DFT results

Al2AsSb (Cm) by HSE06 => near-Fermi-level density of states (DOS, window half-width ≈ 0.4 eV) 0.244 states/eV per atom
Ti7Al (Fm-3m), gallium at the aluminum position (GaAl), 1 in 4 by r2SCAN => near-Fermi-level density of states (DOS, window half-width ≈ 0.4 eV) 1.378 states/eV per atom